compound	symmetry	system	functional	result	experimental value
Zn5Ca	P6/mmm, hexagonal	-	r²SCAN	net magnetic moment μ 0.0 μ_B/atom	-
FeO	I4/mmm, tetragonal	double counting: following, kelvin: 600	PBEsol+DMFT at 600 K, paramagnetic	energy gap from paramagnetic DMFT 2.1 eV; maximum persistent local moment μ_loc (one Cartesian component, paramagnetic DMFT) 3.8 Bohr magnetons; largest equal-time local moment along one axis in DMFT 3.87 Bohr magnetons	-
ScAlF6	Fm-3m	-	r²SCAN	calculated band gap E_g 7.3 eV	-
Cu3KO4	P4/mmm, tetragonal	-	r²SCAN	net magnetic moment μ 0.0 μ_B/atom	-
K2PtF6	P-3m1	-	r²SCAN	calculated density 4.88 g cm⁻³; E_coh per atom 3.79 eV/atom	-
MgTe	P42/mnm, tetragonal	-	GGA-PBE	ΔH_f -0.9 eV/atom	MgTe (wurtzite (B4), P63mc): formation enthalpy -208 kJ/mol (298 K)
GaNi3ScPu	P-3m1, trigonal	-	GGA-PBE	volume per atom 15 Å^3/atom	-
PdGdAs	Pnma, orthorhombic	-	r²SCAN	volume per atom 20 Å^3/atom	-